## AuAl [Pnma], Ag substituting for Au, 25% Ag
MS-PBEl results
remark: doubtful: the cells may differ in a second way, such as a distortion that only some of them made, so their differences needn't come from the stated change
density of states within about 0.4 eV of the Fermi energy: 0.219 states/eV per atom

## AgHg<sub>2</sub>GaSe<sub>4</sub> [No. 40]
PET-OMat-S (machine-learned potential) results
E<sub>form</sub>: -0.3 eV atom⁻¹

## Cs<sub>2</sub>SrMnBr<sub>6</sub> [No. 164], neutral Sr self-interstitial, 30-atom cell, chemical potentials of the pure elements
LDA results
remark: doubtful: it includes the strain energy of another functional's geometry
formation enthalpy: -0.1 eV

## Pt<sub>5</sub>Cu(100) surface [No. 12], slab thickness = 11.6 Å
r²SCAN+SOC results
calculated band gap E<sub>g</sub>: 0.0 eV

## Ce<sub>2</sub>O<sub>2</sub>S(11-20) surface [No. 164], slab thickness = 7.8 Å
PBEsol+SOC results
total magnetic moment per atom: 0.4 μ_B/atom

## IrAl<sub>6</sub>Si<sub>2</sub> [No. 189]
PET-OMat-S (machine-learned potential) results
second-order elastic constant C<sub>44</sub>: 20.23 GPa
ν<sub>VRH</sub>: 0.376
polycrystalline longitudinal sound velocity: 5.272 km s⁻¹
transverse acoustic velocity v<sub>T</sub> in polycrystalline form: 2.347 km s⁻¹
Debye temperature (elastic): 311.6 K

## K<sub>3</sub>Cu<sub>3</sub>P<sub>2</sub> [No. 166], neutral interstitial He atom, 32-atom cell, chemical potentials of the pure elements
SG4 results
remark: doubtful: it includes the strain energy of another functional's geometry
formation enthalpy: 0.8 eV

## RbSn<sub>2</sub>Br<sub>5</sub> [No. 69], Na-for-Rb substitution, substitution level 1/4
PBEsol results
ΔE<sub>sub</sub>: 0.9 eV

## ZrAgZn<sub>2</sub> [No. 225]
PET-OMat-S (machine-learned potential) results
polycrystalline longitudinal sound velocity: 4.381 km s⁻¹
transverse acoustic velocity v<sub>T</sub> in polycrystalline form: 2.211 km s⁻¹
Debye temperature (elastic): 286.8 K

## Pt<sub>3</sub>Au<sub>2</sub>Cu<sub>4</sub>(100) surface [No. 12], slab thickness = 16.0 Å
HSE06 results
workfunction: 4.7 eV

## Cu<sub>2</sub>HgGeSe<sub>2</sub>Te<sub>2</sub>(110) surface [No. 42], slab thickness = 11.9 Å
r²SCAN results
CBM depth below vacuum: 4.8 eV

## YNi<sub>2</sub>Sb<sub>2</sub>, (100)-oriented slab, film thickness ~9 Å, plane indexed on the ordered lattice, Pd replacing the outermost Ni atoms
HSE06 results
calculated band gap E<sub>g</sub>: 0.0 eV

## MgIrZn<sub>2</sub> [No. 139], Rh-for-Ir substitution, substitution level 1/9
PBEsol results
ΔE<sub>sub</sub>: -0.3 eV

## PdGaF<sub>6</sub> [No. 2], neutral Ga monovacancy, 32-atom simulation cell
PBEsol results
density of states within about 0.4 eV of the Fermi energy: 0.473 states/eV per atom

## TiCu<sub>8</sub> [No. 139]
PET-OMAD-S (machine-learned potential) results
G<sub>VRH</sub>: 47.60 GPa
aggregate Young's modulus Y (VRH): 129.3 GPa
second-order elastic constant C<sub>11</sub>: 238.2 GPa
second-order elastic constant C<sub>12</sub>: 74.07 GPa
second-order elastic constant C<sub>13</sub>: 142.5 GPa
second-order elastic constant C<sub>33</sub>: 177.8 GPa

## In<sub>3</sub>Al<sub>2</sub>P<sub>4</sub>As(010) surface [No. 44], slab thickness = 8.1 Å
HSE06 results
valence band maximum below the vacuum level: 5.6 eV

## Na<sub>2</sub>SrCoO<sub>4</sub>(100) surface [No. 82], slab thickness = 5.7 Å
r²SCAN results
highest spin moment of any atom: 1.998 μ_B

## PrZnSbO [No. 129]
PBEsol results
highest spin moment of any atom: 1.877 μ_B

## Ti2NbZn [P4/mmm], neutral Nb vacancy, 32-atom cell
HSE12s results
density of states within about 0.4 eV of the Fermi energy: 0.862 states/eV per atom

## CuGePSe [No. 160], neutral Se-on-Cu antisite defect, 28-atom cell, chemical potentials of the pure elements
HSE06 results
remark: doubtful: it includes the strain energy of another functional's geometry
formation enthalpy: 3.2 eV

## SrScHfPt<sub>2</sub>, (100)-oriented slab, thickness of about 9 Å, with substitution of the outermost Pt by Ni
PBEsol results
workfunction: 3.2 eV

## ZnIn<sub>2</sub>Se<sub>3</sub>S [No. 8]
PBEsol results
ρ<sub>calc</sub>: 5.188 g/cm^3
average nearest-neighbor distance ⟨d<sub>NN</sub>⟩: 2.436 angstrom
lattice constant a: 8.106 angstrom
b lattice parameter: 7.996 angstrom
lattice parameter c: 5.570 angstrom
β (conventional cell): 90.78 deg

## LaRh<sub>2</sub>B<sub>2</sub>N(100) surface [No. 139], slab thickness = 5.8 Å
PBEsol results
density of states within about 0.2 eV of the Fermi energy: 0.360 states/eV per atom

## Sr<sub>12</sub>Si<sub>3</sub>GeO<sub>4</sub> [No. 6]
r²SCAN results
calculated band gap E<sub>g</sub>: 0.6 eV

## Ba4Au3, (10-11) film, about 9 Å thick
PBEsol results
density of states within about 0.2 eV of the Fermi energy: 0.975 states/eV per atom

## α-Ta<sub>2</sub>C [No. 164], Ir-for-Ta substitution, 16.7% Ir substitution
rev-vdW-DF2 results
density of states within about 0.4 eV of the Fermi energy: 0.462 states/eV per atom

## ordered Hf<sub>0.75</sub>Ti<sub>0.25</sub>N [No. 12], neutral Hf monovacancy (site 3 of 4), 48-atom simulation cell
HSE06 results
density of states within about 0.4 eV of the Fermi energy: 0.249 states/eV per atom

## Ta<sub>2</sub>O<sub>5</sub> [No. 59], Si-for-O substitution (site 1 of 3), 10% Si substitution
LDA results
remark: doubtful
total spin magnetic moment of the cell: 0.041 μ_B

## Ca<sub>6</sub>Si<sub>2</sub>SO [No. 12]
PBEsol results
conduction-band effective mass: 0.22 m₀

## MgCu<sub>2</sub>In<sub>2</sub>S<sub>5</sub>(010) surface [No. 8], slab thickness = 7.9 Å
PBEsol results
surface energy σ: 0.5 J/m^2

## V<sub>2</sub>Nb<sub>3</sub>Ta<sub>2</sub>C<sub>7</sub> [No. 160], N-for-C substitution (site 5 of 7), 4.76% N substitution
PBEsol results
density of states within about 0.4 eV of the Fermi energy: 0.425 states/eV per atom

## NbNi<sub>2</sub> [No. 139], neutral Ni-on-Nb antisite defect, 27-atom simulation cell, Ni-rich chemical potentials
rSCAN results
remark: doubtful: it includes the strain energy of another functional's geometry
formation enthalpy: 0.5 eV